Compound & Space group & Case & measured & Functional & Result \\
\hline
CdPbSSe & Pmm2 & - & - & PET-OMAD-S (machine-learned potential) & lowest zone-centre optic mode frequency (negative when imaginary) 41.40 cm-1 \\
MoHfLi2O6 & R3 & - & - & CHGNet 0.3.0 (machine-learned potential) & lowest zone-centre optic mode frequency (negative when imaginary) 93.55 cm-1 \\
Ni2Fe3 & Fmmm & - & - & EAM (force field) & lowest zone-centre optic mode frequency (negative when imaginary) -26.57 cm-1 \\
AlGa2As3 & P3m1 & on the lattice of Ga2AlP3 & - & DFT-LDA & lowest zone-centre optic mode frequency (negative when imaginary) 46.61 cm-1; average high-frequency dielectric constant 10.87 \\
Sc4YN5 & I4/m & - & - & DFT (PBEsol) & lowest zone-centre optic mode frequency (negative when imaginary) 201.8 cm-1 \\
GeCSn6 & Cm & - & - & PET-OMat-S (machine-learned potential) & lowest zone-centre optic mode frequency (negative when imaginary) 23.76 cm-1 \\
ordered MoSe0.5S1.5 & - & two-dimensional crystal, +1.6% biaxial strain in its plane & - & DFT (PBE) & lowest zone-centre optic mode frequency (negative when imaginary) 131.0 cm-1 \\
YSbO4 & I41/amd & - & - & DFT (PBEsol) & lowest zone-centre optic mode frequency (negative when imaginary) 47.22 cm-1 \\
ordered MnCl1.5Br1.5 & - & two-dimensional crystal & - & PET-OMat-S (machine-learned potential) & lowest zone-centre optic mode frequency (negative when imaginary) -112.3 cm-1 \\
ordered TiSi0.5Ge0.5 & Pmmm & - & - & DFT (PBE) & lowest zone-centre optic mode frequency (negative when imaginary) 81.75 cm-1 \\
alpha-SnO & P4/nmm & -2.25% biaxial strain in the (001) plane, other dimensions held & - & PBE+D3(BJ) & lowest zone-centre optic mode frequency (negative when imaginary) 115.9 cm-1 \\
K2TeO3 & P-3 & -4.5% biaxial strain in the (0001) plane & - & DFT (PBEsol) & lowest zone-centre optic mode frequency (negative when imaginary) 75.79 cm-1; average high-frequency dielectric constant 3.020; directionally averaged long-wavelength refractive index 1.738; birefringence (ne − no) -0.061 \\
In2ScAlO4 & P-3m1 & - & - & DFT (PBE) & lowest zone-centre optic mode frequency (negative when imaginary) 39.82 cm-1 \\
GeSSe & - & two-dimensional crystal & - & DFT (PBE) & lowest zone-centre optic mode frequency (negative when imaginary) 126.5 cm-1 \\
GeSi5C6 & P3m1 & -3% biaxial strain in the (0001) plane & - & SevenNet-l3i5 (machine-learned potential) & lowest zone-centre optic mode frequency (negative when imaginary) 103.9 cm-1 \\
GaInPAs & R3m & +1% biaxial strain in the (0001) plane & - & PET-OMat-S (machine-learned potential) & lowest zone-centre optic mode frequency (negative when imaginary) 53.41 cm-1 \\
rock-salt SiC & Fm-3m & +1.2% uniaxial strain along [111] & - & DFT (PBEsol) & lowest zone-centre optic mode frequency (negative when imaginary) 423.9 cm-1 \\
Ti2Nb2CN & Pm & - & - & MACE-MPA-0 (machine-learned potential) & lowest zone-centre optic mode frequency (negative when imaginary) 110.7 cm-1 \\
Cu2InGaO4 & P2/m & - & - & MACE-MPA-0 (machine-learned potential) & lowest zone-centre optic mode frequency (negative when imaginary) 78.85 cm-1 \\
NbKO3 & P4mm & - & NbKO3 (Amm2): electronic permittivity = 4.5 (single crystal, at 1060 nm, square of refractive index at 1.06 um), refractive index = 2.33 (at 633 nm); NbKO3 (orthorhombic, Amm2): size of the birefringence = 0.1789 (single crystal, at 532 nm) & DFT (PBE) & lowest zone-centre optic mode frequency (negative when imaginary) -121.7 cm-1; average high-frequency dielectric constant 5.401; directionally averaged long-wavelength refractive index 2.324; birefringence (ne − no) -0.325 \\
high quartz (SiO2) & - & - & - & MACE-MPA-0 (machine-learned potential) & lowest zone-centre optic mode frequency (negative when imaginary) -54.05 cm-1 \\
MnZn5Se2Te4 & Cm & - & - & MACE-MPA-0 (machine-learned potential) & lowest zone-centre optic mode frequency (negative when imaginary) 45.65 cm-1 \\
AlInO3 & C2/m & - & - & SevenNet-0 (machine-learned potential) & lowest zone-centre optic mode frequency (negative when imaginary) -78.17 cm-1 \\
AuNa3O & Pm-3m & - & - & SCAN & lowest zone-centre optic mode frequency (negative when imaginary) 83.82 cm-1 \\